First-principles data

r2SCAN meta-GGA predicts that the (110) facet of Ti₅In₄ in #139 (film thickness 7.1 Å) has a density of states within about 0.2 eV of the Fermi energy of 1.139 states/eV per atom. DFT (PBEsol) predicts that the (10-10) facet of Mg₂Ir₃Sb in #164 (film thickness 15.3 Å) has a density of states within about 0.2 eV of the Fermi energy of 0.378 states/eV per atom. DFT (PBEsol) predicts that the (101) facet of RhCu₂Al₃ in #123 (film thickness 11.4 Å) has a density of states within about 0.2 eV of the Fermi energy of 0.334 states/eV per atom. r2SCAN meta-GGA predicts that the (100) facet of LaPdZnGa₂ in #119 (film thickness 4.3 Å) has a density of states within about 0.2 eV of the Fermi energy of 0.749 states/eV per atom.